DFT results

Task: estimate the r2SCAN result for RhNi7Fe4 (space group P-1).
Answer: C45 6.2 GPa, C46 -1.6 GPa and C56 19.0 GPa

Q: What does r2SCAN give for AlAu4 (space group Cmmm)?
A: The Drude plasma frequency is 7.37 eV, the RMS Fermi velocity is 12.0 ×10⁵ m/s, the ρ0λ product is 11.2 ×10⁻¹⁶ Ω m², the ħω_p,min is 7.06 eV, the largest principal plasma frequency is 7.73 eV and the best-axis ρλ is 10.9 ×10⁻¹⁶ Ω m².

Q: What does r2SCAN give for Ca8Au3As2 (space group Cmmm)?
A: The reflectivity (450 nm) is 26 %, the reflectivity (550 nm) is 26 %, the reflectivity (633 nm) is 38 % and the reflectivity (650 nm) is 42 %.

Task: estimate the r2SCAN+rVV10 result for InScZnSe3 (space group P21/m).
Answer: mh* (9° from a) 0.40 m_0, hole mass along the b-axis 0.91 m_0 and hole effective mass at 9° from the normal to the ab plane 0.97 m_0

Task: estimate the r2SCAN+rVV10 result for SbTe (space group P-3m1).
Answer: rigidity modulus 21.5 GPa, modulus of elasticity 53.0 GPa, lateral contraction ratio ν 0.23, mass density 6.39 g cm⁻³, bulk modulus under hydrostatic loading 30.2 GPa and universal anisotropy 2.2

Task: estimate the r2SCAN result for IrYSi (space group P4/nmm).
Answer: reflectivity (450 nm) 46 %, reflectivity (550 nm) 44 %, reflectivity (633 nm) 48 % and reflectivity (650 nm) 47 %

Q: What does r2SCAN+rVV10 give for Pu(HF2)F3 (space group C2/c)?
A: The splitting between the top valence band and the next same-spin band is 0.20 eV.

Q: What does r2SCAN give for Cd2RbF5 (space group Immm)?
A: The electron effective mass m* is 0.48 m_0.